r2SCAN meta-GGA predicts that a substitutional Ge impurity at the Sb site (4-fold site) in AgPdBaSb2 (Cmme) (site fraction 1/12) has a substitution energy E_sub of 0.47 eV.

DFT (PBEsol) gives Y substituting for La in KLaS2 (R-3m) (1 in 7) a substitution energy E_sub of 0.04 eV.

r2SCAN meta-GGA gives a substitutional Co impurity at the Nb site in Nb3S4 (P63/m) (site fraction 1/12) a substitution energy E_sub of 1.97 eV.

r2SCAN+rVV10 predicts that a substitutional As impurity at the Cu site in wurtz-stannite CdCu2SiS4 (site fraction 1/8) has a substitution energy E_sub of 2.85 eV.

r2SCAN meta-GGA gives Cd substituting for In (site 3 of 4) in In4Ga2AlP7 (R3m) (1 in 12) a substitution energy E_sub of 1.17 eV.

HSE06+D3(BJ) predicts that a substitutional Bi impurity at the Se site (site 2 of 4) in Mo4TaS6Se4 (Cm) (site fraction 1/8) has a substitution energy E_sub of 2.13 eV.

HSE06 hybrid DFT gives a substitutional O impurity at the C site in GaTa2C MAX phase (P63/mmc) (site fraction 1/8) a substitution energy E_sub of 0.11 eV.

DFT (PBEsol) predicts that a substitutional Bi impurity at the P site in TaP (I41md) (site fraction 1/18) has a substitution energy E_sub of 4.42 eV.